Simulation summary

DFT (PBE) predicts that a (100) slab of ZnPtZr4 in C2/m (10.7 Å thin film) (remark: doubtful: it includes the strain energy of another functional's geometry) has a surface energy σ of 2.23 J/m².

PET-OMat-S (machine-learned potential) gives Co9WNb2 in R3m a C44 of 104.6 GPa, a maximum zone-centre vibrational frequency of the computational cell of 281.4 cm^-1, a Poisson's ratio (Voigt–Reuss–Hill average) of 0.275, a longitudinal wave velocity of the polycrystalline aggregate of 6.011 km/s, a speed of sound (shear waves, polycrystal) of 3.347 km/s and an elastic Debye temperature θ_D of 486.2 K.